Computed values

## (0001) face of bare cobalt, ordered monolayer of the sulfonic acid C4H10O3S (R-SO3H → RSO3* + ½ H2, R = butyl), 4.76 molecules per nm², 1 per cell
r2SCAN+rVV10 on rev-vdW-DF2 geometries results
remark: not checked against measurements; uncertain by about 0.2 μB
adsorption-induced change in the spin magnetic moment of the ferromagnetic slab: 0.3 μB per molecule